Calculated properties

O_i near the a-Al2O3/a-In3GaZn2O8 interface, d = 2.9 Å from interface 2 (a-Al2O3 side), Al_2In_1 neighbour shell at q = +2, Al_2Zn_1 at q = -2 by r2SCAN meta-GGA (remark: one site in one model; shallow levels aren't counted; includes a wider rearrangement of the stack; the defect moves or rebonds away from this site; its depth differs with its charge) → stable charge with the Fermi level at the VBM of amorphous In3GaZn2O8 0.00 e, stable charge with the Fermi level at the CBM of amorphous In3GaZn2O8 -2 e